Q: What does RPA@r2SCAN give for RuB [I41md]?
A: The total energy with respect to the P-6m2 structure is 78.52 meV atom⁻¹.